First-principles data

crystal; system; functional; remark; log10 of the net rate per site in s⁻¹, ignoring competing reactions (150 °C); log10 of the net rate per site in s⁻¹, ignoring competing reactions (250 °C); log10 of the net rate per site in s⁻¹, ignoring competing reactions (350 °C)
amorphous HfO2 with 6.7 OH per nm²; "reaction O-H* + Hf(NO3)4 → O-Hf(NO3)3* + HNO3 at a full inhibitor layer of acetic acid (bound by AcOH + OH* → C2H3O2* + H2O; 6.7 per nm²), less one molecule per cell,, 1.19 nm² cell, gas at 10 Pa"; transition-state theory on HSE06-D3(BJ)//r2SCAN+rVV10; "not checked against measurements; a surface atom is drawn up, over an unknown barrier; from a constrained structure, not a true saddle; one patch of a glass that a learned potential made; with estimated vibrations"; -4.0; -3.4; -3.4